Calculated properties

Task: estimate the r²SCAN result for a Ga atom (with a share of the trapped electrons; neighbours O at 1.89, 1.89 and 1.92 Å; nearest metal Ga at 2.51 Å; 1.46 Å from the defect) at an O vacancy (charge 0; the missing O was bonded to 2 Ga and 1 Zn; nearest metals Ga at 1.5 Å, Ga at 1.6 Å, Zn at 3.3 Å, Ga at 3.3 Å and Ga at 3.5 Å) in a-Ga-Zn-O (cation ratio Ga:Zn = 2:1) (remark: not checked against measurements; a learned potential made the glass; with the core hole its sign may differ).
Answer: initial-state Ga 1s core-level shift (CLS) from the mean Ga binding energy in the defect-free film -0.28 eV and initial-state Ga 1s core-level binding energy shift relative to the same atom in the defect-free structure 0.09 eV

Task: estimate the r²SCAN result for a Ga atom (bonded to 4 O; 3.42 Å from the defect) at interstitial H (charge +1; as a hydroxyl; nearest metals Ga at 2.5 Å, Ga at 2.5 Å, Ga at 2.6 Å, Ga at 2.8 Å and Ga at 2.8 Å) in amorphous Ga2O3 (remark: not checked against measurements; a learned potential made the glass; without the cell's charged background, about 0.2 eV higher per unit of positive charge; with the core hole its sign may differ).
Answer: initial-state Ga 1s core-level shift (CLS) from the mean Ga binding energy in the defect-free film -0.24 eV and initial-state Ga 1s core-level binding energy shift relative to the same atom in the defect-free structure 0.06 eV

Q: What does r²SCAN give for a Ga atom (bonded to 4 O; 3.44 Å from the defect) at an O vacancy holding one H (charge -1; as H on metal; the missing O was bonded to 4 In; nearest metals In at 1.8 Å, In at 2.1 Å, In at 2.5 Å, In at 2.5 Å and Ga at 3.4 Å) in a-In–Ga–Zn–O with cation ratio In:Ga:Zn = 4:1:1 (remark: not checked against measurements; a learned potential made the glass; it may ionize in a larger cell; metals trap two of the electrons, and in HSE06 such forms are almost never as stable as charge +1; without the cell's charged background, about 0.2 eV higher per unit of positive charge; with the core hole its sign may differ)?
A: The initial-state Ga 1s core-level shift (CLS) from the mean Ga binding energy in the defect-free film is -0.25 eV and the initial-state Ga 1s core-level binding energy shift relative to the same atom in the defect-free structure is -0.11 eV.

Q: What does r²SCAN give for a Ga atom (bonded to 4 O; 3.17 Å from the defect) at interstitial H (charge +1; as a hydroxyl; nearest metals Zn at 2.4 Å, Ga at 2.5 Å, Ga at 2.5 Å, In at 2.7 Å and In at 2.8 Å) in amorphous In-Ga-Zn oxide (In:Ga:Zn = 1:4:1) (remark: not checked against measurements; a learned potential made the glass; without the cell's charged background, about 0.2 eV higher per unit of positive charge; with the core hole its sign may differ)?
A: The initial-state Ga 1s core-level shift (CLS) from the mean Ga binding energy in the defect-free film is -0.32 eV and the initial-state Ga 1s core-level binding energy shift relative to the same atom in the defect-free structure is 0.13 eV.

Task: estimate the r²SCAN result for a Ga atom (bonded to 6 O; 2.79 Å from the defect) at interstitial H (charge +1; as a hydroxyl; nearest metals In at 2.5 Å, In at 2.6 Å, In at 2.8 Å, Ga at 2.8 Å and In at 3.1 Å) in a-In-Ga-O (cation ratio In:Ga = 2:1) (remark: not checked against measurements; a learned potential made the glass; without the cell's charged background, about 0.2 eV higher per unit of positive charge; with the core hole its sign may differ).
Answer: initial-state Ga 1s core-level shift (CLS) from the mean Ga binding energy in the defect-free film -0.55 eV and initial-state Ga 1s core-level binding energy shift relative to the same atom in the defect-free structure 0.15 eV

Task: estimate the r²SCAN result for a Ga atom (bonded to 5 O; 3.03 Å from the defect) at interstitial H (charge -1; as H on metal; nearest metals In at 1.8 Å, Ga at 2.5 Å, Ga at 2.7 Å, Ga at 2.9 Å and Ga at 3.0 Å) in amorphous In-Ga oxide (In:Ga = 1:5) (remark: not checked against measurements; a learned potential made the glass; usually not the lowest form at this charge; without the cell's charged background, about 0.2 eV higher per unit of positive charge; with the core hole its sign may differ).
Answer: initial-state Ga 1s core-level shift (CLS) from the mean Ga binding energy in the defect-free film 0.26 eV and initial-state Ga 1s core-level binding energy shift relative to the same atom in the defect-free structure 0.05 eV

Task: estimate the r²SCAN result for a Ga atom (bonded to 4 O; 3.91 Å from the defect) (the lower in shift of 2 such) at interstitial H (charge -1; as H on metal; nearest metals Ga at 1.6 Å, Ga at 1.7 Å, Ga at 2.8 Å, Ga at 3.0 Å and Ga at 3.1 Å) in a-Ga-Zn-O (cation ratio Ga:Zn = 5:1) (remark: not checked against measurements; a learned potential made the glass; usually not the lowest form at this charge; without the cell's charged background, about 0.2 eV higher per unit of positive charge; with the core hole its sign may differ).
Answer: initial-state Ga 1s core-level shift (CLS) from the mean Ga binding energy in the defect-free film -0.04 eV and initial-state Ga 1s core-level binding energy shift relative to the same atom in the defect-free structure -0.24 eV

Q: What does r²SCAN give for a Ga atom (bonded to 4 O; 2.61 Å from the defect) at interstitial H (charge -1; as a hydroxyl; nearest metals Ga at 2.4 Å, Ga at 2.6 Å, Ga at 2.6 Å, Zn at 2.7 Å and Zn at 2.8 Å) in amorphous In-Ga-Zn oxide (In:Ga:Zn = 1:1:4) (remark: not checked against measurements; a learned potential made the glass; it may ionize in a larger cell; metals trap two of the electrons, and in HSE06 such forms are almost never as stable as charge +1; includes a lasting rearrangement of the glass; without the cell's charged background, about 0.2 eV higher per unit of positive charge; with the core hole its sign may differ)?
A: The initial-state Ga 1s core-level shift (CLS) from the mean Ga binding energy in the defect-free film is 0.40 eV and the initial-state Ga 1s core-level binding energy shift relative to the same atom in the defect-free structure is 0.22 eV.

Q: What does r²SCAN give for a Ga atom (bonded to 4 O; 3.51 Å from the defect) at an O vacancy holding two H (charge +2; as one H on metal and a hydroxyl; the missing O was bonded to 2 In and 2 Ga; nearest metals Ga at 1.9 Å, Ga at 2.4 Å, In at 2.5 Å, In at 3.0 Å and In at 3.4 Å) in a-In–Ga–Zn–O with cation ratio In:Ga:Zn = 2:3:1 (remark: not checked against measurements; a learned potential made the glass; without the cell's charged background, about 0.2 eV higher per unit of positive charge; with the core hole its sign may differ)?
A: The initial-state Ga 1s core-level shift (CLS) from the mean Ga binding energy in the defect-free film is 0.20 eV and the initial-state Ga 1s core-level binding energy shift relative to the same atom in the defect-free structure is -0.05 eV.

Q: What does r²SCAN give for a Ga atom (bonded to 5 O; 3.66 Å from the defect) at an O vacancy holding one H (charge +1; as H on metal; the missing O was bonded to 3 In and 1 Zn; nearest metals In at 2.0 Å, In at 2.1 Å, Zn at 2.5 Å, In at 2.6 Å and Zn at 3.2 Å) in a-In–Ga–Zn–O with cation ratio In:Ga:Zn = 2:1:3 (remark: not checked against measurements; a learned potential made the glass; without the cell's charged background, about 0.2 eV higher per unit of positive charge; with the core hole its sign may differ)?
A: The initial-state Ga 1s core-level shift (CLS) from the mean Ga binding energy in the defect-free film is 0.06 eV and the initial-state Ga 1s core-level binding energy shift relative to the same atom in the defect-free structure is 0.17 eV.

Task: estimate the r²SCAN result for a Ga atom (bonded to 4 O; to 5 O without the defect; 2.44 Å from the defect) at an O vacancy with one H 4.3 Å away (charge +1; as H on metal; the missing O was bonded to 3 Ga and 1 Zn; the metals nearest to the vacant site are Ga at 2.1 Å, Zn at 2.2 Å, Ga at 2.4 Å, Ga at 2.5 Å and Ga at 3.1 Å) in reduced-density amorphous InGaZnO₄ (ρ = 5.53 g cm⁻³) (remark: not checked against measurements; a learned potential made the glass; the structure isn't a minimum in HSE06; without the cell's charged background, about 0.2 eV higher per unit of positive charge; with the core hole its sign may differ).
Answer: initial-state Ga 1s core-level shift (CLS) from the mean Ga binding energy in the defect-free film 0.00 eV and initial-state Ga 1s core-level binding energy shift relative to the same atom in the defect-free structure 0.46 eV

Task: estimate the r²SCAN result for a Ga atom (neighbours O at 1.88, 1.93, 1.95, 1.95 and 1.98 Å; nearest metal Zn at 2.90 Å; 2.38 Å from the defect) at interstitial H (charge +1; as a hydroxyl; nearest metals Ga at 2.4 Å, In at 2.6 Å, Ga at 2.6 Å, In at 2.9 Å and In at 2.9 Å) in a-In–Ga–Zn–O with cation ratio In:Ga:Zn = 3:1:1 (remark: not checked against measurements; a learned potential made the glass; without the cell's charged background, about 0.2 eV higher per unit of positive charge; with the core hole its sign may differ).
Answer: initial-state Ga 1s core-level shift (CLS) from the mean Ga binding energy in the defect-free film 0.00 eV and initial-state Ga 1s core-level binding energy shift relative to the same atom in the defect-free structure 0.27 eV

Task: estimate the r²SCAN result for a Ga atom (bonded to 4 O; 3.72 Å from the defect) at interstitial H (charge +1; as a hydroxyl; nearest metals Ga at 2.4 Å, Zn at 2.4 Å, Ga at 2.7 Å, Ga at 2.7 Å and Zn at 2.9 Å) in a-Ga-Zn-O (cation ratio Ga:Zn = 1:1) (remark: not checked against measurements; a learned potential made the glass; includes a lasting rearrangement of the glass; without the cell's charged background, about 0.2 eV higher per unit of positive charge; with the core hole its sign may differ).
Answer: initial-state Ga 1s core-level shift (CLS) from the mean Ga binding energy in the defect-free film 0.16 eV and initial-state Ga 1s core-level binding energy shift relative to the same atom in the defect-free structure 0.04 eV

Q: What does r²SCAN give for a Ga atom (bonded to 4 O; 3.53 Å from the defect) at an O vacancy (charge 0; the missing O was bonded to 1 Ga and 3 Zn; nearest metals Ga at 1.6 Å, Zn at 1.6 Å, Zn at 2.1 Å, Zn at 2.4 Å and Ga at 3.4 Å) in a-In–Ga–Zn–O with cation ratio In:Ga:Zn = 1:3:6 (remark: not checked against measurements; a learned potential made the glass; with the core hole its sign may differ)?
A: The initial-state Ga 1s core-level shift (CLS) from the mean Ga binding energy in the defect-free film is -0.04 eV and the initial-state Ga 1s core-level binding energy shift relative to the same atom in the defect-free structure is -0.05 eV.

Task: estimate the r²SCAN result for a Ga atom (bonded to 4 O; 3.53 Å from the defect) at an O vacancy holding one H (charge -1; as H on metal; the missing O was bonded to 2 Ga and 1 Zn; nearest metals Ga at 1.6 Å, Zn at 2.0 Å, Ga at 2.9 Å, Zn at 3.0 Å and Zn at 3.3 Å) in a-Ga-Zn-O (cation ratio Ga:Zn = 1:5) (remark: not checked against measurements; a learned potential made the glass; metals trap two of the electrons, and in HSE06 such forms are almost never as stable as charge +1; without the cell's charged background, about 0.2 eV higher per unit of positive charge; with the core hole its sign may differ).
Answer: initial-state Ga 1s core-level shift (CLS) from the mean Ga binding energy in the defect-free film 0.06 eV and initial-state Ga 1s core-level binding energy shift relative to the same atom in the defect-free structure -0.08 eV

Q: What does r²SCAN give for a Ga atom (bonded to 4 O; 3.48 Å from the defect) at an O vacancy holding one H (charge +1; as H on metal; the missing O was bonded to 1 In and 2 Ga; nearest metals Ga at 1.8 Å, Ga at 2.2 Å, In at 3.3 Å, In at 3.4 Å and Ga at 3.5 Å) in amorphous In-Ga-Zn oxide (In:Ga:Zn = 1:2:1) (remark: not checked against measurements; a learned potential made the glass; without the cell's charged background, about 0.2 eV higher per unit of positive charge; with the core hole its sign may differ)?
A: The initial-state Ga 1s core-level shift (CLS) from the mean Ga binding energy in the defect-free film is 0.06 eV and the initial-state Ga 1s core-level binding energy shift relative to the same atom in the defect-free structure is -0.19 eV.